At the DFT (r2SCAN) level, amorphous InGaZnO4 (quenching rate = 3 K/ps) with one O atom replaced by N (charge 0, with N bonded to Zn at 1.94 Å, Ga at 2.02 Å, In at 2.16 Å, In at 2.48 Å) (remark: a learned potential made the glass) shows a Bader charge of that N of -1.20 e.